Crystal & Space group & System & Theory & Result \\
\hline
Ti2MnIn & P4/mmm & Zn substituting for In, 1 in 8 & DFT (PBEsol) & substitution energy -0.04 eV \\
Mg2ZnCd2O5 & Cm & - & DFT (PBEsol) & formation energy from the elements -1.75 eV atom⁻¹ \\
Ba-Ag compound BaAg & Pnma & (010) surface, 7.3 Å thick layer & DFT (LDA) & vacuum work function 2.73 eV \\
Sc2Cu2Sn & Cmmm & (110) surface, 15.8 Å film & vdW-DF3-opt1 & density of states within about 0.2 eV of the Fermi energy 0.808 states/eV per atom \\